Calculated properties

We ran LDA on ScCu7O12 in Im-3 (+3% biaxial strain in the (110) plane) and found that its density of states within about 0.4 eV of the Fermi level is 0.493 states/eV per atom.
We ran r2SCAN on B6N5Sb in Cm (remark: doubtful: it includes the strain energy of another functional's geometry) and found that its formation energy is -0.53 eV/atom.
We ran HSE06 on TlNbF8 in Amm2 and found that its lattice constant a is 7.189 Å, its lattice constant b is 6.508 Å, its lattice constant c is 5.970 Å, its density is 5.342 g/cm³ and its mean distance to the nearest neighbour is 1.986 Å.
When ordered Sc0.4In0.2Ga0.4N in P-1, #2 (ordered P-1 structure with 44% unlike-atom pairs) is calculated with PET-OMAD-S (machine-learned potential), the volume is 10.8 Å³/atom.
We ran rVV10 on C4H12I2CuN20 in P4nc and found that its hole mass (harmonic mean over directions) is 0.996 m_e and its largest spin moment on one atom is 0.621 μB.
When Ga6As5Sb in P3m1, #156 is calculated with LDA, the calculated band gap is 0.00 eV.
We ran PBEsol on Bi2Ge2O7 in C2/m (remark: doubtful: two programs disagree under PBEsol) and found that its hole mass (harmonic mean over directions) is 1.130 m_e.
We ran LDA on Co3Ni5Ge4 in P3m1, #156 and found that its density of states within about 0.4 eV of the Fermi level is 0.777 states/eV per atom.
When HfSn2O6 in P-31m, #162 is calculated with HSE06, the calculated smallest direct gap is 4.729 eV.
We ran LDA on BiAlO3 in P21/m and found that its formation energy is -2.27 eV/atom.
We ran HSE06 on ordered YGa0.5Al0.5N2 in C2/m, #12 (-0.5% [010] uniaxial strain) and found that its volume is 11.6 Å³/atom.
When Pt3In2 in P6_3/mmc, #194 (-2% [1-100] uniaxial strain) is calculated with PBEsol (remark: doubtful), the density of states within about 0.4 eV of the Fermi level is 0.215 states/eV per atom.
When C8H5ClAs4 in P-1, #2 is calculated with r²SCAN+D3(BJ), the volume is 15.0 Å³/atom.
When C10Br8N2 in P21/c is calculated with LDA, the volume is 19.2 Å³/atom.
When Sc3Se2S2 in C2/m (+2% uniaxial strain along [010], other dimensions held) is calculated with r2SCAN, the mean distance to the nearest neighbour is 2.623 Å, the shortest distance from Sc to its first shell of neighbours is 2.568 Å and the longest distance from Sc to its first shell of neighbours is 2.808 Å.
When Cu3NbS4 in I-42m, #121 is calculated with SCAN, the calculated band gap is 0.52 eV.